1. low-density amorphous structure of InGaZnO₄ at 5.53 grams per cubic centimetre, O atom (bonded to 2 In and 1 Zn at 1.87 to 2.14 Å), quenched, defect-free, sample ID 5: r²SCAN (remark: such values missed their lab check; a learned potential made the glass) ¹⁷O quadrupole coupling constant (C_Q) 3.46 MHz, η (EFG) 0.89
2. a-In–Ga–Zn–O with cation ratio In:Ga:Zn = 2:1:2, O atom (bonded to 1 Ga and 3 Zn; 3.85 Å from the defect) at an O vacancy holding one H (charge -1; as H on metal; the missing O was bonded to 1 In, 1 Ga and 1 Zn; nearest metals Ga at 1.8 Å, Zn at 2.0 Å, In at 2.5 Å, Zn at 3.0 Å and Zn at 3.3 Å): r²SCAN (remark: such values missed their lab check; a learned potential made the glass; it may ionize in a larger cell; metals trap two of the electrons, and in HSE06 such forms are almost never as stable as charge +1; includes a lasting rearrangement of the glass) ¹⁷O quadrupole coupling constant (C_Q) 2.78 MHz, η (EFG) 0.70